{"compound": "gas-phase F⁺ formation via e⁻ + IF → I + F⁺ + 2e⁻", "method": "ωB97M-V//ωB97X-D3(BJ)", "remark": "not checked against measurements", "thermodynamic threshold energy at 0 K [eV]": 20.08}
{"compound": "gas-phase DEA pathway from Mo(OH)₄ to the fragment anion OH⁻ and its neutral counterpart Mo(OH)₃", "method": "CCSD(T)//ωB97X-D3(BJ)", "remark": "not checked against measurements", "thermodynamic threshold energy at 0 K [eV]": 1.80}
{"compound": "capture of a free electron by vapor-phase MoBr(CO)₂ with dissociation to MoBr(CO)⁻ + CO", "method": "CCSD(T)//ωB97X-D3(BJ)", "remark": "not checked against measurements; a ground state's spin is unsure", "thermodynamic threshold energy at 0 K [eV]": -0.34}
{"compound": "dissociative ionization of gas-phase C₂F₅ by electron impact to give C₂F₄⁺ + F + 2e⁻", "system": "parent molecule: pentafluoroethyl radical", "method": "r²SCAN-D4//ωB97X-D3(BJ)", "remark": "not checked against measurements", "thermodynamic threshold energy at 0 K [eV]": 12.89}
{"compound": "dissociative ionization of gas-phase NHBr by electron impact to give NBr⁺ + H + 2e⁻", "method": "CCSD(T)//ωB97X-D3(BJ)", "remark": "not checked against measurements", "thermodynamic threshold energy at 0 K [eV]": 13.75}
{"compound": "gas-phase DEA pathway from Zr(SH)₃ to the fragment anion SH⁻ and its neutral counterpart Zr(SH)₂", "method": "CCSD(T)//ωB97X-D3(BJ)", "remark": "not checked against measurements; a ground state's spin is unsure", "thermodynamic threshold energy at 0 K [eV]": 1.81}
{"compound": "the gas-phase ion-pair formation e⁻ + TiBr3 → TiBr2⁺ + Br⁻ + e⁻", "method": "CCSD(T)//ωB97X-D3(BJ)", "remark": "not checked against measurements", "thermodynamic threshold energy at 0 K [eV]": 8.56}
{"compound": "gas-phase dissociative electron attachment e⁻ + InHMeCl → InHMe⁻ + Cl", "method": "CCSD(T)//ωB97X-D3(BJ)", "remark": "not checked against measurements", "thermodynamic threshold energy at 0 K [eV]": 2.93}
{"compound": "gas-phase dissociative ionization e⁻ + Mg(NH2)(NEtMe) → Mg(NEtMe) + NH2⁺ + 2 e⁻", "method": "CCSD(T)//ωB97X-D3(BJ)", "remark": "not checked against measurements", "thermodynamic threshold energy at 0 K [eV]": 14.78}
{"compound": "Zr⁻ + OH channel in DEA to Zr(OH) in the gas phase", "method": "PBE0-D3(BJ)//ωB97X-D3(BJ)", "remark": "not checked against measurements; an atom's spin-orbit lowering may be too small", "thermodynamic threshold energy at 0 K [eV]": 4.54}
{"compound": "gas-phase dissociative electron attachment e⁻ + MoCp2Cl → MoCpCl + Cp⁻", "method": "ωB97M-V//ωB97X-D3(BJ)", "remark": "not checked against measurements", "thermodynamic threshold energy at 0 K [eV]": 1.83}
{"compound": "gas-phase negative ion formation via e⁻ + RhOF₂ → RhOF⁻ + F", "method": "ωB97M-V//ωB97X-D3(BJ)", "remark": "not checked against measurements", "thermodynamic threshold energy at 0 K [eV]": 0.48}
{"compound": "dissociative electron attachment to gas-phase CF₃CH=CHF forming CF₃CCHF⁻ + H", "system": "parent molecule: (E)-1,3,3,3-tetrafluoropropene", "method": "r²SCAN-D4//ωB97X-D3(BJ)", "remark": "not checked against measurements", "thermodynamic threshold energy at 0 K [eV]": 2.26}
{"compound": "the gas-phase dissociative electron attachment e⁻ + SiCl(NMe2)2 → SiCl(NMe2)⁻ + NMe2", "method": "B2GP-PLYP-D3(BJ)//ωB97X-D3(BJ)", "remark": "not checked against measurements", "thermodynamic threshold energy at 0 K [eV]": 1.78}
{"compound": "gas-phase dissociative ionization e⁻ + Mo(EtCp)(CO) → Mo(CO)⁺ + EtCp + 2 e⁻", "method": "B2GP-PLYP-D3(BJ)//ωB97X-D3(BJ)", "remark": "not checked against measurements; spin-contaminated", "thermodynamic threshold energy at 0 K [eV]": 10.83}
{"compound": "dissociative ionization of gas-phase RuF₂(OH) by electron impact to give RuF(OH)⁺ + F + 2e⁻", "method": "CCSD(T)//ωB97X-D3(BJ)", "remark": "not checked against measurements; a ground state's spin is unsure", "thermodynamic threshold energy at 0 K [eV]": 13.05}